DFT results

[r2SCAN meta-GGA] YCo5P2 [Immm, No. 71]: fractional change in magnetic moment per fractional change in volume = 3.48, B = 169 GPa
[r2SCAN meta-GGA] Sr2TiPt4Ga3 [P-4m2, No. 115]: fractional change in magnetic moment per fractional change in volume = 1.21, B = 106 GPa
[r2SCAN meta-GGA] Sc3Fe2Si3 [Cmcm, No. 63]: fractional change in magnetic moment per fractional change in volume = 2.43, B = 109 GPa
[r2SCAN+U] Sr2BiNiO6 [P2_1/c, No. 14]: fractional change in magnetic moment per fractional change in volume = 1.47, B = 121 GPa
[r2SCAN meta-GGA] V3Se2S2 [C2/m]: fractional change in magnetic moment per fractional change in volume = 0.63, B = 73.8 GPa
[r2SCAN meta-GGA] Y3CrB7 [Cmcm, No. 63]: fractional change in magnetic moment per fractional change in volume = 1.26, B = 165 GPa
[r2SCAN meta-GGA] Ti5Co4Ni [P4/mmm, No. 123]: fractional change in magnetic moment per fractional change in volume = 2.01, B = 162 GPa
[r2SCAN meta-GGA] Bi2CrS4 [C2/m, No. 12]: fractional change in magnetic moment per fractional change in volume = 0.06, B = 33.3 GPa
[r2SCAN+U] NiRhO4 [Cmmm, No. 65]: fractional change in magnetic moment per fractional change in volume = 1.80, B = 170 GPa
[r2SCAN meta-GGA] Sc2FeAgC [P4/mmm]: fractional change in magnetic moment per fractional change in volume = 1.16, B = 116 GPa
[r2SCAN meta-GGA] Ni9AlGe2 [P4/mmm, No. 123]: fractional change in magnetic moment per fractional change in volume = 1.24, B = 210 GPa
[r2SCAN meta-GGA] Nb5W4Mn [P4/mmm, No. 123]: fractional change in magnetic moment per fractional change in volume = 4.26, B = 198 GPa
[r2SCAN meta-GGA] SrY3Ru [P63/mmc]: fractional change in magnetic moment per fractional change in volume = 0.00, B = 32.4 GPa
[r2SCAN meta-GGA] Mg3NbCo8 [P3m1]: fractional change in magnetic moment per fractional change in volume = 0.95, B = 139 GPa
[r2SCAN meta-GGA] CaMn2Ge2 [I4/mmm, No. 139]: fractional change in magnetic moment per fractional change in volume = 0.56, B = 66.2 GPa
[r2SCAN meta-GGA] HfNbMn2 [I4/mmm]: fractional change in magnetic moment per fractional change in volume = 0.75, B = 115 GPa